r2SCAN+rVV10 run on a 3-atom Re cluster on α-cristobalite SiO2(101) with 4.9 single silanols per nm², lowest flat-lying form (remark: may include a change of the surface itself; the flat form isn't level) finished: d_min(Re-Re) in the cluster = 2.21 Å, shortest distance to a surface O atom = 2.24 Å, Q_Bader of the cluster = 0.16 e, net spin magnetisation of the cluster by Hirshfeld partitioning = 1.1 Bohr magnetons, cluster/support interaction energy with the isolated cluster kept at its adsorbed geometry (positive for attraction) = 2.01 eV
r2SCAN+rVV10 run on Re_3/H:Si(100)-(2×1), each dimer atom singly H-capped, lowest form found, including any reaction with the surface (remark: may include a change of the surface itself; an atom lies within the surface; it reacts with the surface, and a lower structure may well be missing) finished: d_min(Re-Re) in the cluster = 2.91 Å, shortest distance to a surface H atom = 1.69 Å, net spin magnetisation of the cluster by Hirshfeld partitioning = 0.6 Bohr magnetons, cluster/support interaction energy with the isolated cluster kept at its adsorbed geometry (positive for attraction) = 14.27 eV